Computed values

B3AsP2 in Cmc21 by the study of doping limits (r²SCAN, against HSE06's band edges) → n-type doping limit below the conduction band minimum -0.21 eV, p-type doping limit above the VBM -1.19 eV
(NH4)6Tl3Mg8RuF27 in P1, no. 1 by the study of doping limits (r²SCAN, against HSE06's band edges) → n-type doping limit below the conduction band minimum 4.17 eV, p-type doping limit above the VBM -0.97 eV
BaBi$_2$O$_6$ in P6$_3$/mcm, no. 193 by the study of doping limits (r²SCAN, against HSE06's band edges) → n-type doping limit below the conduction band minimum -0.97 eV, p-type doping limit above the VBM 1.15 eV
GeSb2Te4 in R3m by the study of doping limits (r²SCAN+rVV10, against HSE06's band edges) → n-type doping limit below the conduction band minimum 0.62 eV, p-type doping limit above the VBM -0.13 eV
TlSrVO$_4$ in P2$_1$2$_1$2$_1$, no. 19 by the study of doping limits (r²SCAN, against HSE06's band edges) → n-type doping limit below the conduction band minimum 1.21 eV, p-type doping limit above the VBM 1.15 eV
TiS2 in R-3m by the study of doping limits (r²SCAN+rVV10, against HSE06's band edges) → n-type doping limit below the conduction band minimum -0.45 eV, p-type doping limit above the VBM 0.32 eV, min(n-type doping limit below CBM, p-type doping limit above VBM) -0.45 eV
SrSc$_2$Te$_4$ in Pnma, no. 62 by the study of doping limits (r²SCAN+rVV10, against HSE06's band edges) → n-type doping limit below the conduction band minimum -0.24 eV, p-type doping limit above the VBM -0.70 eV
Sm2Zr2O7 in Fd-3m by the study of doping limits (r²SCAN, against HSE06's band edges) → n-type doping limit below the conduction band minimum 0.71 eV, p-type doping limit above the VBM 1.30 eV
ordered InGa$_{0.5}$Al$_{0.5}$O$_3$ in Cm, no. 8 by the study of doping limits (r²SCAN, against HSE06's band edges) → n-type doping limit below the conduction band minimum -1.38 eV
Cs3Ga3Te2S4 in C2/c by the study of doping limits (r²SCAN, against HSE06's band edges) → n-type doping limit below the conduction band minimum 0.44 eV
ordered BeSe$_{0.375}$S$_{0.625}$ in Cm, no. 8 by the study of doping limits (r²SCAN, against HSE06's band edges) → n-type doping limit below the conduction band minimum 0.96 eV, p-type doping limit above the VBM -0.56 eV
ordered Hg$_{0.75}$Zn$_{0.25}$Te$_{0.25}$S$_{0.75}$ in R3m, no. 160 by the study of doping limits (r²SCAN, against HSE06's band edges) → n-type doping limit below the conduction band minimum -0.45 eV